Calculations on ZnSc2Se4 spinel with r2SCAN yield an EPC constant λ at an n-type doping level of 0.1 electrons/atom (r2SCAN) of 0.19, a logarithmic moment ω_log of the r2SCAN Eliashberg spectral function at a doping level of 0.1 e⁻/atom of 17.5 meV, a superconducting critical temperature Tc at an electron doping of 0.1 per atom (anisotropic theory, r2SCAN) of 0.0 K and a r2SCAN-calculated critical temperature for superconductivity at an electron doping level of 0.1 per atom of 0.0 K. Calculations on γ-indium sulfide (P-3m1, #164) with r2SCAN yield an EPC constant λ at an n-type doping level of 0.1 electrons/atom (r2SCAN) of 0.30, a logarithmic moment ω_log of the r2SCAN Eliashberg spectral function at a doping level of 0.1 e⁻/atom of 17.7 meV, a superconducting critical temperature Tc at an electron doping of 0.1 per atom (anisotropic theory, r2SCAN) of 0.0 K and a r2SCAN-calculated critical temperature for superconductivity at an electron doping level of 0.1 per atom of 0.0 K. With r2SCAN, we obtain for Dy3AlS6 (Cmc21, #36) an EPC constant λ at an n-type doping level of 0.1 electrons/atom (r2SCAN) of 0.67, a logarithmic moment ω_log of the r2SCAN Eliashberg spectral function at a doping level of 0.1 e⁻/atom of 14.3 meV, a superconducting critical temperature Tc at an electron doping of 0.1 per atom (anisotropic theory, r2SCAN) of 5.4 K and a r2SCAN-calculated critical temperature for superconductivity at an electron doping level of 0.1 per atom of 4.8 K. Calculations on 1T-tin diselenide with r2SCAN yield an EPC constant λ at an n-type doping level of 0.1 electrons/atom (r2SCAN) of 0.88, a logarithmic moment ω_log of the r2SCAN Eliashberg spectral function at a doping level of 0.1 e⁻/atom of 11.1 meV, a superconducting critical temperature Tc at an electron doping of 0.1 per atom (anisotropic theory, r2SCAN) of 7.6 K and a r2SCAN-calculated critical temperature for superconductivity at an electron doping level of 0.1 per atom of 7.4 K. With r2SCAN, we obtain for In5SnSb3Te (P1, #1) an EPC constant λ at an n-type doping level of 0.1 electrons/atom (r2SCAN) of 0.93, a logarithmic moment ω_log of the r2SCAN Eliashberg spectral function at a doping level of 0.1 e⁻/atom of 3.9 meV, a superconducting critical temperature Tc at an electron doping of 0.1 per atom (anisotropic theory, r2SCAN) of 2.8 K and a r2SCAN-calculated critical temperature for superconductivity at an electron doping level of 0.1 per atom of 2.7 K. Calculations on Ba3AsP2 (P-62m, #189) with r2SCAN yield an EPC constant λ at an n-type doping level of 0.1 electrons/atom (r2SCAN) of 0.76, a logarithmic moment ω_log of the r2SCAN Eliashberg spectral function at a doping level of 0.1 e⁻/atom of 11.8 meV, a superconducting critical temperature Tc at an electron doping of 0.1 per atom (anisotropic theory, r2SCAN) of 11.9 K and a r2SCAN-calculated critical temperature for superconductivity at an electron doping level of 0.1 per atom of 5.5 K. With r2SCAN, we obtain for MgP2 (Pna21) an EPC constant λ at an n-type doping level of 0.1 electrons/atom (r2SCAN) of 0.46, a logarithmic moment ω_log of the r2SCAN Eliashberg spectral function at a doping level of 0.1 e⁻/atom of 22.4 meV, a superconducting critical temperature Tc at an electron doping of 0.1 per atom (anisotropic theory, r2SCAN) of 1.9 K and a r2SCAN-calculated critical temperature for superconductivity at an electron doping level of 0.1 per atom of 2.0 K. Calculations on LiSiB (F-43m, #216) with r2SCAN yield an EPC constant λ at an n-type doping level of 0.1 electrons/atom (r2SCAN) of 0.34, a logarithmic moment ω_log of the r2SCAN Eliashberg spectral function at a doping level of 0.1 e⁻/atom of 44.4 meV, a superconducting critical temperature Tc at an electron doping of 0.1 per atom (anisotropic theory, r2SCAN) of 0.7 K and a r2SCAN-calculated critical temperature for superconductivity at an electron doping level of 0.1 per atom of 0.7 K.